Calculations on BaPbOS [R3m] ([0001] axis strained uniaxially by -1%) with DFT-PBE (remark: doubtful) yield a reciprocal of the direction-averaged inverse hole effective mass of 0.776 m_0.
Calculations on ordered PbZr0.5Ti0.5O3 [I4/m] with BLYP yield a reciprocal of the direction-averaged inverse hole effective mass of 0.803 m_0.
With DFT-PBE, we obtain for the copper gallium titanium oxide CuGaTi2O6 [R3] ([1-100] axis strained uniaxially by +1.6%) (remark: doubtful) a reciprocal of the direction-averaged inverse hole effective mass of 4.956 m_0.
With WC, we obtain for the cesium lithium lutetium chloride Cs2LiLuCl6 [R-3m] a reciprocal of the direction-averaged inverse hole effective mass of 1.753 m_0.